Computed values

- Pd₄Lu₃ (R-3, #148): r²SCAN+rVV10 heat of formation -0.97 eV atom⁻¹
- Al₂PdRu (P4/mmm, #123), (102) face: r²SCAN surface energy γ 2.05 J m⁻²
- Ti₃SiO (Cmcm, #63), (010) face, slab: large: RPBE H adsorption energy (RPBE) -0.84 eV
- Sn₂SrBa₃O₆ (P-3m1, #164): HSE06 n-type Fermi surface complexity factor N_v*K* from HSE06 2.2, smallest principal electron effective mass (HSE06) 0.48 m_0, m_e* (HSE06, heaviest direction) 1.43 m_0, smallest HSE06 direct gap between the first and second conduction bands near the band edge 1.89 eV, assured electron complexity factor (HSE06) 2.2, assured electron density-of-states effective mass (HSE06) 1.04 m_0
- Pd2ThO4 (I41/a): r²SCAN heat of formation -2.07 eV atom⁻¹
- CdHgO₂ (C2/m, #12): r²SCANh calculated electronic band gap 1.78 eV
- potassium gallium sulfate (KGa(SO₄)₂) (C2/m, #12): an optimally tuned hybrid (PBE-based) optimally tuned short-range exact-exchange fraction 38.9 %, spread Ω of the Wannier function used in the optimal tuning 3.06 Å²
- silicon diselenide (SiSe₂) (P2₁/c, #14), Mn_Si defect: the study of a defect (r²SCAN+rVV10, along one configuration coordinate) defect luminescence FWHM at 300 K 0.36 eV, Huang-Rhys factor of the defect 15.6
- Zr₇Te (Fm-3m, #225): r²SCAN calculated density 7.03 g/cc, ΔE vs. competing phases 108 meV atom⁻¹, E_coh per atom 5.44 eV atom⁻¹, DOS at the Fermi level 0.98 per eV per atom
- Gd2MoO6 (I41/acd): r²SCAN+U heat of formation -3.11 eV atom⁻¹
- Al₂Ga₂Mn₃ (P4/mmm, #123): r²SCAN net magnetic moment μ 0.00 μ_B/atom
- Sn₂₃Rh₃₆Zr (R3, #146): r²SCAN K_0 161 GPa